Computed values

Compound & Theory & Static index of refraction (electronic only) & High-frequency dielectric constant ε∞ & n at 589 nm & Optical absorption edge at 1 μm⁻¹ (direct transitions only) [eV] & Computed energy difference ΔE (absorption onset minus band gap) [eV] & Optical absorption edge at 10 μm⁻¹ (direct transitions only) [eV] \\
\hline
spinel HgAl₂Se₄ & r²SCAN shifted to the HSE06 gap & 2.85 & 8.11 & 3.13 & 1.43 & 0.06 & 2.50 \\